First-principles data

Crystal & Case & Functional & Remark & Result \\
\hline
gaseous SnH3(NCO)⁺ & doublet, cation of: trihydrido(isocyanato)tin & ωB97X-D3(BJ) & - & stockholder (Hirshfeld) charge on Sn 0.71 e; charge on each hydrogen atom by Hirshfeld partitioning -0.01 e; Hirshfeld charge on the isocyanato ligand 0.33 e; Hirshfeld N$_{α}$ − N$_{β}$ for the Sn atom 0.02; Hirshfeld spin population per H atom 0.02; Hirshfeld spin population on the isocyanato ligand 0.96 \\
gaseous SnCl3(OtBu)⁺ & doublet, cation of: (tert-butoxo)trichlorotin & ωB97X-D3(BJ) & the ion is at best metastable & stockholder (Hirshfeld) charge on Sn 0.68 e; algebraically smallest Hirshfeld charge of an individual chlorine atom -0.06 e; maximum Hirshfeld partial charge among the Cl atoms -0.05 e; t-butoxide ligand charge (Hirshfeld) 0.50 e; Hirshfeld N$_{α}$ − N$_{β}$ for the Sn atom 0.01; minimum Hirshfeld atomic spin population ρ$_{s}$(Cl) 0.00 \\
gaseous SnMe3(CH2SiMe3)⁺ & doublet, cation of: trimethyl(trimethylsilylmethyl)tin & ωB97X-D3(BJ) & - & stockholder (Hirshfeld) charge on Sn 0.62 e; Hirshfeld charge q of the least positively charged methyl ligand -0.02 e; most positive Hirshfeld charge of an individual coordinated methyl group 0.00 e; Hirshfeld charge on the trimethylsilylmethyl ligand 0.41 e; Hirshfeld N$_{α}$ − N$_{β}$ for the Sn atom 0.14; lowest spin population on any one methyl ligand from Hirshfeld analysis 0.01 \\
gaseous SnMeEt & name: ethyl(methyl)tin & ωB97X-D3(BJ) & - & stockholder (Hirshfeld) charge on Sn 0.35 e; Hirshfeld fragment charge of the CH3 ligand -0.18 e; Hirshfeld (stockholder) charge of the coordinated ethyl group -0.17 e \\
gaseous Sn(OH)(Me-amd) & name: (N,N'-dimethylacetamidinato)(hydroxo)tin & ωB97X-D3(BJ) & - & stockholder (Hirshfeld) charge on Sn 0.39 e; Hirshfeld charge on the hydroxyl group -0.29 e; Hirshfeld charge on the N,N'-dimethylacetamidinato ligand -0.10 e \\
gaseous SnCl3(OMe) & name: trichloro(methoxo)tin & ωB97X-D3(BJ) & - & stockholder (Hirshfeld) charge on Sn 0.63 e; algebraically smallest Hirshfeld charge of an individual chlorine atom -0.15 e; maximum Hirshfeld partial charge among the Cl atoms -0.14 e; q$_{Hirshfeld}$(OMe) -0.18 e \\
gaseous SnCl2(OH2)⁻ & doublet, in loosely held pieces, anion of: aquadichlorotin & ωB97X-D3(BJ) & - & stockholder (Hirshfeld) charge on Sn -0.11 e; charge on each chlorine atom by Hirshfeld partitioning -0.38 e; Hirshfeld N$_{α}$ − N$_{β}$ for the Sn atom 0.89; Hirshfeld spin population per Cl atom 0.06 \\
gaseous SnF4(SMe2)⁻ & doublet, anion of: (dimethyl sulfide)tetrafluorotin & ωB97X-D3(BJ) & - & stockholder (Hirshfeld) charge on Sn 0.43 e; algebraically smallest Hirshfeld charge of an individual fluorine atom -0.38 e; maximum Hirshfeld partial charge among the F atoms -0.33 e; Hirshfeld charge on the dimethyl sulfide ligand 0.02 e; Hirshfeld N$_{α}$ − N$_{β}$ for the Sn atom 0.58; minimum Hirshfeld atomic spin population ρ$_{s}$(F) 0.02 \\
gaseous SnCpCl3⁻ & doublet, anion of: trichloro(cyclopentadienyl)tin & ωB97X-D3(BJ) & - & stockholder (Hirshfeld) charge on Sn 0.40 e; Cp ligand charge (Hirshfeld) -0.40 e; algebraically smallest Hirshfeld charge of an individual chlorine atom -0.36 e; maximum Hirshfeld partial charge among the Cl atoms -0.32 e; Hirshfeld N$_{α}$ − N$_{β}$ for the Sn atom 0.36; cyclopentadienyl ligand spin population from Hirshfeld analysis 0.35 \\
gaseous SnH3(NHtBu)⁺ & doublet, cation of: (tert-butylamido)trihydridotin & ωB97X-D3(BJ) & - & stockholder (Hirshfeld) charge on Sn 0.60 e; Hirshfeld charge on each terminal H atom bonded to the central Sn -0.03 e; Hirshfeld charge on the tert-butylamido ligand 0.51 e; Hirshfeld N$_{α}$ − N$_{β}$ for the Sn atom 0.03; Hirshfeld spin population per terminal H on the central Sn 0.01; Hirshfeld spin population on the tert-butylamido ligand 0.95 \\
gaseous Sn(SiMe3)Cl3⁺ & doublet, cation of: trichloro(trimethylsilyl)tin & ωB97X-D3(BJ) & - & stockholder (Hirshfeld) charge on Sn 0.56 e; Hirshfeld charge on the trimethylsilyl ligand 0.64 e; charge on each chlorine atom by Hirshfeld partitioning -0.06 e; Hirshfeld N$_{α}$ − N$_{β}$ for the Sn atom 0.30; Hirshfeld spin population on the trimethylsilyl ligand 0.39; Hirshfeld spin population per Cl atom 0.10 \\
gaseous SnBr4 & name: tin tetrabromide & ωB97X-D3(BJ) & - & stockholder (Hirshfeld) charge on Sn 0.44 e; charge on each bromine atom by Hirshfeld partitioning -0.11 e \\
gaseous SnH3(NH2)⁺ & doublet, cation of: amidotrihydridotin & ωB97X-D3(BJ) & - & stockholder (Hirshfeld) charge on Sn 0.67 e; Hirshfeld charge on each terminal H atom bonded to the central Sn -0.02 e; amido ligand charge (Hirshfeld) 0.39 e; Hirshfeld N$_{α}$ − N$_{β}$ for the Sn atom 0.03; Hirshfeld spin population per terminal H on the central Sn 0.02; amido ligand spin population (Hirshfeld) 0.94 \\
gaseous SnH(OMe)⁻ & doublet, anion of: hydrido(methoxo)tin & ωB97X-D3(BJ) & - & stockholder (Hirshfeld) charge on Sn -0.33 e; Hirshfeld charge of the lone H atom attached to the central Sn atom -0.20 e; q$_{Hirshfeld}$(OMe) -0.47 e; Hirshfeld N$_{α}$ − N$_{β}$ for the Sn atom 0.90; net Hirshfeld spin population at the lone H ligand of the central Sn 0.03; Hirshfeld α − β electron population of the CH3O fragment 0.08 \\